wurtzite CdS in P63mc (at 6 GPa) was studied in GGA-PBEsol, where its average electron effective mass equals 0.13 m0. Experiment gives CdS (hexagonal, P63mc) at ambient pressure an electron mass of 0.21 m_e.
rock-salt NaF in Fm-3m (-2% uniaxial strain along [110]) was studied in GGA-PBE, where its average electron effective mass equals 0.56 m0.